DFT results

When stannite Cu2CdSnS4 is calculated with r2SCAN, the length of lattice vector a is 5.583 Å and the c is 10.88 Å. Experimentally, Cu2CdSnS4 (I-42m) has a = 5.586, c = 10.83 Å (298 K). We ran HSE06 on Al substituting for In in TlCu2InCl6 (R-3) (1 in 4) (remark: doubtful: it includes the strain energy of another functional's geometry) and found that its energy of substitution is -1.42 eV.